DFT results

Task: estimate the HSE06 (relaxed in HSE06) result for F_i defect in amorphous Ga-Zn oxide, cation ratio Ga:Zn = 1:1 (site where it relaxes to a fluoride ion in the -1 charge state, d(F–Zn) = 1.95, 1.97, 2.43 Å, EF = EC, μ_F = ½E(F₂)) (remark: a learned potential made the glass; not checked against measurements; one site in one model).
Answer: defect formation energy, q = -1 -3.76 eV

Q: What does optB88-vdW//rev-vdW-DF2 give for CH2N adsorbed on Si-terminated PtSi(011) (axes b < a < c) (remark: the same calculation in rev-vdW-DF2 missed its lab check)?
A: The energy of formation from CH₄(g), NH₃(g) and H₂(g) is 1.16 eV.

Task: estimate the optB88-vdW//rev-vdW-DF2 result for Ti(NH₃)Cl on N/Ti-terminated TiN(100) (remark: the same calculation in rev-vdW-DF2 missed its lab check).
Answer: formation energy referenced to solid Ti and gas-phase HCl, NH₃ and H₂ -2.01 eV

Task: estimate the DFT-r2SCAN result for an interstitial N2 molecule in amorphous In-Ga oxide (In:Ga = 3:1) (at a site beside a void where it rests at charge 0 as an N2 molecule, with N bonded to no metal, and N bonded to no metal, Fermi level at the conduction band minimum, against N2 gas) (remark: a learned potential made the glass; not checked against measurements; without dispersion; one site in one model).
Answer: defect formation energy, q = 0 1.53 eV

Task: estimate the r2SCAN+rVV10//rev-vdW-DF2 result for CHCHCCCHCHC adsorbed on Ir(211) (remark: the same calculation in rev-vdW-DF2 missed its lab check).
Answer: formation energy (reference species: CH₄(g), H₂(g)) 7.20 eV

Q: What does DFT-HSE06 give for O_i in amorphous InGaZnO₄ with a low mass density of 4.75 g/cm³ (at a site where it rests at charge 0 as a peroxide ion, with O bonded to Ga at 1.84 Å, and O bonded to Zn at 1.90 Å, In at 2.18 Å, Fermi level at the conduction band minimum, against ½O2) (remark: a learned potential made the glass; not checked against measurements, and a related check on crystals missed; a single hole may be bound too weakly; one site in one model)?
A: The defect formation energy, q = -1 is 0.19 eV.

Q: What does r2SCAN+rVV10//rev-vdW-DF2 give for SiHI2 adsorbed on Si-terminated NbSi2(10-12) precovered with 6.5 Br per nm² (1.53 nm² cell) (remark: the same calculation in rev-vdW-DF2 missed its lab check on clean surfaces; the surface itself rearranges; the layer rearranges into a higher form than its reference, and a lower one may exist)?
A: The energy of formation from HI(g), SiH₄(g) and H₂(g) is -1.39 eV.

Q: What does DFT-HSE06 give for interstitial H near the interface of SiO2 on the polar faces of 4H-SiC (1.6 Å into the amorphous SiO2 from interface 1, the Si face, (0001), of 4H-SiC against SiO2, bonded to 1 O at charge +1, bonded to 1 Si at charge -1, Fermi level at the VBM of 4H-SiC, against H2 molecules) (remark: one site in one model; not checked against measurements)?
A: The formation energy (q = +1) is -0.99 eV.

Task: estimate the RPBE//rev-vdW-DF2 result for cyclo[C(C(CH2)2)CCHC(CH3)CHCH] adsorbed on Ru(10-15) (remark: the same calculation in rev-vdW-DF2 missed its lab check).
Answer: formation energy (reference species: CH₄(g), H₂(g)) 10.90 eV

Q: What does RPBE//rev-vdW-DF2 give for the Ti(CH₃CH(CH₂)CH₃)(CH₃)Cl₂ adsorbate on the Al-terminated Al₃Ti(110) slab (remark: the same calculation in rev-vdW-DF2 missed its lab check)?
A: The formation energy referenced to solid Ti and gas-phase CH₄, HCl and H₂ is 1.04 eV.

Task: estimate the r2SCAN+rVV10//rev-vdW-DF2 result for CH₃CNCH adsorbed on Ni-terminated δ-Ni₂Si(100) (axes b < a < c) (remark: the same calculation in rev-vdW-DF2 missed its lab check).
Answer: energy of formation from CH₄(g), NH₃(g) and H₂(g) 4.36 eV

Task: estimate the optB88-vdW//rev-vdW-DF2 result for Rh(C₂H₅)F on Al/Rh-terminated RhAl(110) (remark: the same calculation in rev-vdW-DF2 missed its lab check).
Answer: formation energy referenced to solid Rh and gas-phase CH₄, HF and H₂ 1.14 eV

Q: What does r2SCAN+rVV10//rev-vdW-DF2 give for Al(CH3CH(CH2)CH3)(acac) adsorbed on Al/Ni-terminated NiAl(110) (acac: acetylacetonate) (remark: the same calculation in rev-vdW-DF2 missed its lab check)?
A: The formation energy referenced to solid Al and gas-phase CH₄, H₂O and H₂ is 5.38 eV.

Task: estimate the r2SCAN+rVV10//rev-vdW-DF2 result for AlH(MeCp) adsorbed on Al/Sc-terminated Al3Sc(111) (remark: the same calculation in rev-vdW-DF2 missed its lab check).
Answer: E_form (ref. Al(s), CH₄(g), H₂(g)) 5.82 eV

Q: What does r2SCAN+rVV10//rev-vdW-DF2 give for atomic nitrogen adsorbed on molybdenum (321) (remark: the same calculation in rev-vdW-DF2 missed its lab check)?
A: The formation energy (reference species: NH₃(g), H₂(g)) is -0.86 eV.

Task: estimate the DFT-r2SCAN result for an interstitial N2 molecule in amorphous Ga-Zn oxide (Ga:Zn = 1:5) (at a site beside a void where it rests at charge 0 as an N2 molecule, with N bonded to no metal, and N bonded to Zn at 2.39 Å, Fermi level at the conduction band minimum, against N2 gas) (remark: a learned potential made the glass; not checked against measurements; without dispersion; one site in one model).
Answer: defect formation energy, q = 0 0.34 eV